Computed values

Calculations on Se at the O position in alpha-aluminum(III) oxide (N↑ − N↓ equivalent to 0 μB at q = +6 and 1 μB at q = +5) with hybrid DFT (HSE06) (remark: it has rearranged away from the named sites; an unsure charge correction) yield a mass-weighted displacement ΔQ between the charge states (+6/+5) of 3.77 amu^½ Å and a largest displacement of an atom between the charge states (+6/+5) of 0.53 Å.
With DFT (PBEsol), we obtain for F at the Σ19 (116)[1-10] symmetric tilt grain boundary in bcc Mo (0.61 nm² per solute atom) (remark: the same calculation in r2SCAN missed its lab check) a segregation energy from a substitutional site in bulk Mo (negative if bound) (most stable site) of -3.07 eV.
Calculations on a C atom (in CH3O3S; bonded to 3 H and S) of the adsorbed product of the step OH* + MeSO3H → O3SMe* + H2O on OH-terminated bixbyite In2O3(111) with a bridging OH density of 3.4 nm⁻² (0.56 nm⁻² coverage) with r²SCAN ΔSCF on r²SCAN+rVV10 geometries (remark: not checked against measurements; the product may have lower forms) yield a core-level C 1s binding-energy shift (relative to C bonded to 3 H and S in gaseous MeSO3H) of -1.28 eV, an initial-state part of the C 1s shift (relative to C bonded to 3 H and S in gaseous MeSO3H) of -0.20 eV and a final-state (screening) part of the C 1s shift (relative to C bonded to 3 H and S in gaseous MeSO3H) of -1.08 eV.
With HISS, we obtain for oxygen vacancy near the Al2O3/Si(001) interface (2.8 Å into the amorphous Al2O3 from interface 1, the upper (001) face of Si against Al2O3, at a site bonded to 3 Al, Fermi level at the VBM of Si, against O2 molecules) (remark: one site in one model; not checked against measurements) a formation energy (charge 0) of 6.95 eV.